Calculated properties

gas-phase reaction AlH2(SiH3) → AlH + SiH4; transition-state theory on r2SCAN-D4//PBE0-D3(BJ) (remark: not checked against measurements); log10 of the high-pressure rate constant in s⁻¹ (300 °C) -2.7; log10 of the high-pressure rate constant in s⁻¹ (400 °C) -0.5
wurtzite gallium nitride, complex formed by a native nitrogen interstitial and an iron substitutional on gallium (N_i–Fe_Ga), charge 0, spin 2, about Cs symmetry, nucleus: Ga with 4 N at 1.94 to 1.96 Å, 3.18 Å from the atom with the most spin; r2SCAN on HSE06 geometries (remark: the isotropic part lacks core polarization; in a test radical the isotropic part was over 25% off the all-electron value); isotropic ⁶⁹Ga hyperfine coupling a 1.93 MHz; axial ⁶⁹Ga hyperfine coupling b (A∥ = a + 2b) 0.72 MHz
wurtzite AlN (P63mc), Ca on Al's site next to a vacancy of N, charge +1, spin 1/2, about Cs symmetry, nucleus: Al with 4 N at 1.87 to 1.93 Å, 2.97 Å from the atom with the most spin, mean of 2 alike; r2SCAN on HSE06 geometries (remark: the isotropic part lacks core polarization); isotropic ²⁷Al hyperfine coupling a 8.37 MHz; axial ²⁷Al hyperfine coupling b (A∥ = a + 2b) 0.56 MHz
β-phase Si3N4 (0001) surface functionalized with OH at 6.0 groups/nm² and NH at 6.0 groups/nm², etch step (*N)2(*NH)Si(OH) + HF(g) + NH3(g) → (*N)2(*NH)SiF + H2O(g) + NH3(g) (HF replacing OH, with NH3 as the proton's relay), 1.50 nm² surface cell; HSE06-D3(BJ)//r2SCAN+rVV10 with a CCSD(T) cluster correction (remark: not checked against measurements; a proton is already shared or passed in the adsorbed state; the surface is metastable, as it has a lower form); co-adsorption energy of both molecules before reaction (negative if bound) -1.24 eV
NiSi (Pnma), free-standing 1.11 nm thick (001) film, 16 atomic layers, both faces Si-terminated and cut 0.59 Å above the next Ni layer, with 5.9 N atoms/nm² adsorbed in an ordered layer on the top face; RPBE on rescaled r2SCAN geometries (remark: not checked against measurements); adsorption energy per N atom (against ½ N2, negative if bound, without zero-point energy) 0.26 eV
single layer of NbOI2-structured NbOClBr with Cl and Br alternating on the bridging sites and the metal atoms paired across Cl, paraelectric phase, on the ferroelectric lattice; r²SCAN (remark: not checked against measurements); energy relative to the polar form 51.46 meV per 8-atom cell
4H-silicon carbide, complex formed by antisite silicon on the carbon sublattice and an aluminum substitutional on silicon (Si_C–Al_Si), lowest-energy configuration for each charge state; HSE (remark: not checked against measurements); relaxation volume (charge 0) 17.0 Å³; slope of the formation energy with tensile biaxial strain in the (001) plane (charge 0) -572 meV/%; slope of the formation energy with tensile strain under uniaxial stress along [100] (charge 0) -226 meV/%
Cl-covered Ge(110), reaction SiH4(g) + Cl* → SiH3* + HCl(g) (exchange with a surface group; the two bonds swap partners) at a surface Ge atom, 1.36 nm² cell; transition-state theory on HSE06-D3(BJ)//r2SCAN+rVV10 (remark: not checked against measurements; includes the strain of a crowded layer); log10 of the rate of crossing the barrier in s⁻¹ (from the gas at 1 Torr, per free site, 300 °C) -18.6; log10 of the rate of crossing the barrier in s⁻¹ (from the gas at 1 Torr, per free site, 400 °C) -15.4; log10 of the rate of crossing the barrier in s⁻¹ (from the gas at 1 Torr, per free site, 500 °C) -13.0
parallel bilayer GaSe with AbbA BccB stacking, biaxial strain of -2%, stacking sequence read from the bottom up, capital letters denote anions; LDA (remark: not checked against measurements); valence band maximum relative to the vacuum above -5.739 eV; conduction band minimum relative to the vacuum above -3.899 eV
amorphous indium gallium oxide with an atomic In:Ga ratio of 1:1, O atom (bonded to 3 In and 1 Ga; to 2 In and 1 Ga without the defect; 3.01 Å from the defect) at interstitial H (charge -1; as a hydroxyl; nearest metals Ga at 2.6 Å, In at 2.7 Å, In at 2.9 Å, In at 2.9 Å and Ga at 2.9 Å); HSE06 on r2SCAN geometries (remark: such values missed their lab check; a learned potential made the glass; metals trap two of the electrons, and in HSE06 such forms are almost never as stable as charge +1; the sign means little, as η is near 1); quadrupole coupling C_Q of ¹⁷O -3.67 MHz
Si0.5Ge0.5(100) bearing OH at the Si end and H at the Ge end of each dimer, zigzagging along the dimer row, band of the Hf-O stretch of O bonded to Hf and Si (mixed with the Si-O stretch of O bonded to Hf and Si; motion of the slab's own bonds; one mode per cell) at the reacting site after the step O-H* + HfCl4 → O-HfCl3* + HCl, cell area 1.2 nm²; GGA-PBEsol (remark: not checked against measurements; one random arrangement of the alloy; the product may have lower forms; rough, from few k-points); infrared intensity (per cell, summed over both in-plane directions) 1.9 km/mol
[Ce(C3H2O4)2(H2O)4]⁻ in aqueous solution, square antiprismatic, doublet, ligand bound by 4 carboxyl O; ligand, in any protonation state: malonate; ωB97M-V/SMD//B3LYP-D4 with 12 explicit outer waters; total intrinsic atomic orbital charge on the outer waters -0.31 e
ordered In0.25Al0.75P (P-43m), ruthenium substitutional on indium (Ru_In), atomically ordered alloy; r2SCAN with HSE06 band edges; highest stable charge 1 e
isolated HF molecule on an unsupported h-BN monolayer containing a 13-atom pore (three rings around one B) with one H on each of the 9 rim atoms; RPBE-D3(0) on r2SCAN+rVV10 geometries (remark: r2SCAN+rVV10 missed its lab check on the few such cases measured); adsorption energy (in its physisorption well, negative if bound) -0.320 eV
gaseous ScH(NEtMe)2, name: bis(ethylmethylamido)hydridoscandium; PBE0-D3(BJ)//ωB97X-D3(BJ) (remark: not checked against measurements); vertical ionization energy 7.46 eV; adiabatic ionization energy (the cation is rearranged) 7.00 eV; adiabatic electron affinity 0.37 eV; anion vertical detachment energy 0.58 eV
uncoated rutile-phase TiO2(110), ordered monolayer of the carboxylic acid C3H6O2 (R-COOH → RCOO* + H*, R = ethyl, H* on a surface anion), 5.23 molecules/nm², 2 per cell; optB88-vdW on rev-vdW-DF2 geometries (remark: this kind of calculation missed its lab check; sensitive to the slab's thickness; such changes were mostly too negative; not every molecule is bonded to the surface; protons moved, so the layer isn't quite the equation's product); change in work function on coating (the step in the vacuum level, with no band bending) -2.17 eV
HfO2:Gd (Pca2₁, 6.25% cation-site substitution, 1.56% of O sites vacant for charge balance), (111) thin film, in-plane biaxial strain +2%, one Hf30Gd2O63 quasirandom supercell, homogeneous ferroelectric switching along the Pbcm path in which O²⁻ penetrates the cation planes; HSE06 on r2SCAN+rVV10 geometries (remark: not checked against measurements); switching barrier 196.9 meV per formula unit
alpha-quartz SiO2 (P3221), Tc on Si's site, charge 0, spin 1/2, about C2 symmetry, nucleus: Si with 4 O at 1.60 to 1.62 Å, 3.16 Å from the atom with the most spin, mean of 2 alike; HSE (remark: the ground state is unsure); net spin on the atom (in its Voronoi cell) 0.004 electrons; net p spin on the atom (in its PAW sphere) 0.001 electrons; net d spin on the atom (in its PAW sphere) 0.002 electrons
gaseous ZnH(hmds), name: (bis(trimethylsilyl)amido)hydridozinc; G0W0@ωB97X-D3(BJ)//ωB97X-D3(BJ) (remark: not checked against measurements); binding energy of occupied level 2 (counted from the highest, with levels of like energy grouped) 10.1 eV; binding energy of occupied level 3 (counted from the highest, with levels of like energy grouped) 10.7 eV; binding energy of occupied level 4 (counted from the highest, with levels of like energy grouped) 11.4 eV; binding energy of occupied level 5 (counted from the highest, with levels of like energy grouped) 11.5 eV; binding energy of occupied level 6 (counted from the highest, with levels of like energy grouped) 11.7 eV; binding energy of occupied level 7 (counted from the highest, with levels of like energy grouped) 12.3 eV
zinc-blende boron arsenide, scandium substitutional on boron (Sc_B); r²SCAN; unpaired electrons (charge +2) 0.0; unpaired electrons (charge +1) 1; unpaired electrons (charge 0) 0.0; local moment on the Sc atom (charge +1, in its PAW sphere) 0.04 μB
gaseous InF2Cl, name: chlorodifluoroindium; binary-encounter-Bethe (BEB) theory on G0W0 levels//ωB97X-D3(BJ) (remark: this method missed its lab check); peak total electron-impact ionization cross section 9.20 Å²
amorphous ZrSiO4, one H2O molecule, at one cell's bottleneck, in a ring of 2 Zr, 4 Si and 6 O atoms, centred 2.05 Å from the nearest atom of the undisturbed glass, closest contact H to O 1.90 Å, at the transition state; r2SCAN+rVV10 (remark: a learned potential made the glass; bonds of the glass change; for the intact gas, which may also react with the glass; one of the path's saddles is unconfirmed, so the barrier may be too low; a lower path may be missing); harmonic wavenumber of the guest with the glass held still (7th highest mode) 380 cm-1; harmonic wavenumber of the guest with the glass held still (8th highest mode) 270 cm-1
amorphous indium zinc oxide with an atomic In:Zn ratio of 2:1, O atom (bonded to 4 In; 3.36 Å from the defect) at an O vacancy (charge +2; the missing O was bonded to 3 In; nearest metals In at 2.3 Å, In at 2.7 Å, In at 2.8 Å, Zn at 2.9 Å and Zn at 3.0 Å); r²SCAN (remark: not checked against measurements; a learned potential made the glass; includes a lasting rearrangement of the glass; without the cell's charged background, about 0.2 eV higher per unit of positive charge; with the core hole its sign may differ); initial-state O 1s binding-energy shift (relative to its element's mean in the defect-free film) 0.44 eV; initial-state O 1s binding-energy shift (relative to the same atom without the defect) 0.13 eV
(110) face of In0.5Ga0.5As with no adsorbed species, recoil ejection of In from the surface, In atom held by 3 In-As bonds to the surface, 0.71 Å below the outermost atom, recoil direction 25° from the outward normal with random open azimuth, 1.46 nm² cell, 0 K; r2SCAN molecular dynamics (remark: not checked against measurements; a weaker kick sends it skimming sideways, and might free it in the end; from the kinematics of one elastic head-on hit from behind, so not a sputtering threshold); minimum He ion energy to give the threshold recoil 47.1 eV; minimum Ne ion energy to give the threshold recoil 12.1 eV; minimum Ar ion energy to give the threshold recoil 8.01 eV; minimum Kr ion energy to give the threshold recoil 6.29 eV; minimum Xe ion energy to give the threshold recoil 6.16 eV; minimum electron energy to give the threshold recoil 257 keV
ordered Hf0.5Zr0.5O2 (Pc), complex formed by an yttrium substitutional on zirconium and a fluorine substitutional on oxygen (Y_Zr–F_O), polar orthorhombic phase, Hf and Zr in alternate (001) planes, charge -1, spin 1/2, on the O site with 1 Hf and 2 Zr at a mean 2.11 Å, about C1 symmetry, nucleus: Zr with 7 O at 2.07 to 2.22 Å, 3.33 Å from the atom with the most spin; DD-PBE0 on HSE06 geometries (remark: this charge is never the stable one); net spin on the atom (in its Voronoi cell) 0.096 electrons
Al2O3(1-102) (α phase, hydroxylated, terminal OH: 4.1 nm⁻², bridging OH: 4.1 nm⁻²), C atom (in C2H6Al; bonded to 3 H and Al, and to Al of the surface) of reacted AlMe3 (split into C2H6Al (on Al and O) and CH3 (on Al)), surface coverage 0.82 nm⁻²; HSE06 ΔSCF on r2SCAN+rVV10 geometries (remark: not checked against measurements; other products may be lower); core-level C 1s binding-energy shift (relative to C bonded to 3 H and Al in gaseous AlMe3) -0.64 eV
shorted FeCAP made of (001)-oriented Pca21 Hf0.5Zr0.5O2 and (100)-oriented, oxygen-terminated IrO2 electrodes, 8 cation planes thick, ordered alloy, rutile IrO2 strained to fit the film, abrupt single-domain model, polarization counted from cubic fluorite, with 1/2 O removed and 1/2 F added for each outermost cation at its top interface, polarized toward the top interface; RPBE on r2SCAN+rVV10 geometries (remark: not checked against measurements; an electrode reconstructed; the film became distorted at an interface; the reference film became distorted at an interface); shift of the top interface's electron barrier from the stoichiometric interface's 0.12 eV
Si dangling bond (backed by one Ge, one O and one Si) with P in place of the Si near the interface of SiO2 on Si0.5Ge0.5(001) strained to Si, depth in Si0.5Ge0.5 = 0.7 Å, relative to interface 2; HISS (remark: one site in one model; not checked against measurements); passivation reaction energy (negative if exothermic) exchanging atoms with black P and Si (Fermi level at mid-gap of Si0.5Ge0.5) -0.17 eV
OOH adsorbed on Ir(111) precovered with 7.8 CO per nm², 1.03 nm² cell; RPBE//rev-vdW-DF2 (remark: the same calculation in rev-vdW-DF2 missed its lab check on clean surfaces; the layer rearranges into a higher form than its reference, and a lower one may exist; an adsorbed state may be short-lived); formation energy (against H2O(g) and H2(g)) 4.50 eV; change in adsorption energy from the clean surface (positive if weaker) 0.71 eV
the aqueous cleavage of the Si-Si bond of SiH(SiH3)2-SiH3 (a cluster model of silicon) by water, 1 further explicit water, in pure water, direct path with no adduct; ωB97M-V/C-PCM//B3LYP-D4 (remark: this method missed its lab check; a structure keeps a stray imaginary mode); Gibbs energy barrier at 25 °C (largest rise from the reactants or any minimum reached first) 166.1 kJ/mol; log10 of the Eyring rate per bond in s⁻¹ (25 °C, in pure water) -16.3
amorphous In-Zn oxide (In:Zn = 1:2), O atom (bonded to 1 In and 3 Zn; 3.54 Å from the defect) at interstitial H (charge -1; as a hydroxyl; nearest metals In at 2.5 Å, In at 2.6 Å, In at 2.8 Å, In at 2.9 Å and In at 3.3 Å); LAK on r2SCAN geometries (remark: such values missed their lab check; a learned potential made the glass; metals trap two of the electrons, and in HSE06 such forms are almost never as stable as charge +1; includes a lasting rearrangement of the glass); quadrupole coupling C_Q of ¹⁷O -2.43 MHz
Hf2Si2O5N2 with an amorphous structure, reaction Si-N + HCl → Si-Cl + H-N of one molecule with one Si-N bond, a single 1.72 Å bond taken as typical, Si under attack has 2 Si–O and 2 Si–N bonds, leaving N bridges 3 Si with angles of 109° and 128° to the attacked bond; r2SCAN+rVV10 (remark: a learned potential made the glass; other bonds change too); zero-point correction to the energy of the molecule beside the bond before it reacts (relative to the free gas and the empty glass) 0.08 eV